{"compound": "chlorinated m-HfO2(-111), Cl areal density 9.2 × 10¹⁴ cm⁻²", "system": "reaction Hf* + 4 Cl* + 3 Hacac(g) → Hf vacancy + HfCl(acac)3(g) + 3 HCl(g) at a top Hf atom (originally bonded to 4 O and 3 Cl), cell area 1.31 nm²", "method": "rev-vdW-DF2//r2SCAN+rVV10", "remark": "r2SCAN+rVV10 missed its lab check on which materials etch; includes the strain of a crowded layer; may include a rearrangement of the surface", "ΔE_overall per atom removed [eV]": 0.14}
{"compound": "α-AlF3(01-12) at its fivefold site", "system": "reaction Al* + 3 F* + CH4(g) → Al vacancy + AlF2(CH3)(g) + HF(g) at a top Al atom (originally bonded to 5 F), 1.92 nm² cell", "method": "r2SCAN+rVV10", "remark": "this method missed its lab check on which materials etch", "ΔE_overall per atom removed [eV]": 7.46}
{"compound": "fluorinated α-Al2O3(0001), with 10.2 F per nm²", "system": "reaction Al* + 3 F* + 3 HCl(g) → Al vacancy + AlCl3(g) + 3 HF(g) at a top Al atom (originally bonded to 3 F and 3 O), in a rebuilt form of the surface, 1.37 nm² cell", "method": "rev-vdW-DF2//r2SCAN+rVV10", "remark": "r2SCAN+rVV10 missed its lab check on which materials etch; the starting site has a lower form; the surface has many rebuilt forms, and lower ones may exist", "ΔE_overall per atom removed [eV]": 4.75}
{"compound": "bulk solid HfO2", "space_group": "P21/c", "system": "etch reaction HfO2(s) + 4 CF3COOH(g) → Hf(CF3COO)4(g) + 2 H2O(g)", "method": "r2SCAN+rVV10", "ΔE_overall per atom removed [eV]": 0.64}
{"compound": "fluorinated β-Ga2O3(010) with 11.6 F/nm²", "system": "reaction Ga* + 3 F* + HNMe2(g) → Ga vacancy + GaF2(NMe2)(g) + HF(g) at a top Ga atom (originally bonded to 3 F and 2 O), cell area 1.37 nm²", "method": "RPBE//r2SCAN+rVV10", "remark": "r2SCAN+rVV10 missed its lab check on which materials etch; the surface is metastable, as it has a lower form", "ΔE_overall per atom removed [eV]": 2.53}
{"compound": "HfF4(100)", "system": "reaction Hf* + 4 F* + 2 SiI4(g) → Hf vacancy + HfF2I2(g) + 2 SiFI3(g) at a top Hf atom (originally bonded to 6 F), 1.52 nm² cell", "method": "rev-vdW-DF2//r2SCAN+rVV10", "remark": "r2SCAN+rVV10 missed its lab check on which materials etch", "ΔE_overall per atom removed [eV]": 2.42}
{"compound": "bulk solid HfF4", "space_group": "C2/c", "system": "etch reaction HfF4(s) + 3 HBr(g) → HfFBr3(g) + 3 HF(g)", "method": "ωB97M-V//r2SCAN+rVV10", "remark": "only r2SCAN+rVV10 has a lab check's verdict", "ΔE_overall per atom removed [eV]": 3.34}
{"compound": "bulk ScF3", "space_group": "Pm-3m", "system": "etch reaction ScF3(s) + 2 H(Me2amd)(g) → ScF(Me2amd)2(g) + 2 HF(g) (Me2amd = N,N'-dimethylacetamidinate)", "method": "RPBE//r2SCAN+rVV10", "remark": "only r2SCAN+rVV10 has a lab check's verdict", "ΔE_overall per atom removed [eV]": 3.32}